Calculations on Ti2ZrAs (Cmcm, No. 63) with DFT (r2SCAN) yield a rigidity modulus of 77.5 GPa, a modulus of elasticity of 196 GPa, a Poisson's ratio of 0.26, a mass density of 6.10 g/cm³, a bulk modulus of 137 GPa and a universal anisotropy index A^U of 0.24.
With DFT (r2SCAN), we obtain for Al2Cu4HfSr (P-6m2, No. 187) a magnitude of the Hf quadrupole coupling constant of 820 MHz, a highest Hf NQR frequency of 176 MHz, an EFG Vzz (Al) of 3.77 ×10²¹ V/m², an Al-site field-gradient asymmetry parameter of 0.00, a magnitude of the Al quadrupole coupling constant of 13.4 MHz and a highest Al NQR frequency of 4.01 MHz.
Calculations on YCu2ScO4 (P-3m1) with DFT (r2SCAN) yield a formation energy of -2.6 eV/atom.
With r²SCAN+U, we obtain for MnPO4F (P21/c, No. 14) a valence-band effective DOS at 300 K of 5.2e+20 per cm³, a separation of the two highest valence bands in the VBM spin channel of 0.00 eV and an energy separation between the spin-up and spin-down valence-band maxima of 0.09 eV.
Calculations on Sn2Sc2Y2N (I4/mmm, No. 139) with DFT (r2SCAN) yield a net spin moment of 0.1 μB/atom.
With r²SCAN+U, we obtain for Na2CrAsO7C (P21/m, No. 11) an effective mass of holes in the b direction of 18 mₑ and an effective mass of holes at 5° to the a-axis of 29 mₑ.
Calculations on Zn2Au3Mn (P4/mmm, No. 123) with DFT (r2SCAN) yield an ωp of 7.59 eV, a vF,rms of 11.1 ×10⁵ m/s, a resistivity–mean free path product (ρλ) of 9.95 ×10⁻¹⁶ Ω m², a lowest Drude plasma frequency of 6.88 eV, a max. plasma freq. of 7.92 eV and a ρλ along the most favorable axis of 9.25 ×10⁻¹⁶ Ω m².
Calculations on InGa7 (I4/mmm) with DFT (r2SCAN) yield a mass density of 6.59 g/cm³.